Simulation summary

We ran TM on orthorhombic Sc3HfN4 [Cmmm] (-3% uniaxial strain along [001], other dimensions held) and found that its density of states within about 0.2 eV of the Fermi level is 0.137 states/eV per atom. When Ta8Si [I4/mmm] is calculated with LDA, the density of states within about 0.2 eV of the Fermi level is 0.906 states/eV per atom. When Cr6GaP [Pm-3] is calculated with vdW-DF-cx, the density of states within about 0.2 eV of the Fermi level is 0.664 states/eV per atom. We ran BEEF-vdW on monoclinic iridium monosilicide [P21/c] (-1.2% biaxial strain in the (001) plane) and found that its density of states within about 0.2 eV of the Fermi level is 0.113 states/eV per atom, its energy relative to the unstrained cell is 4.704 meV/atom and its mean in-plane stress, positive in tension is -4.426 GPa.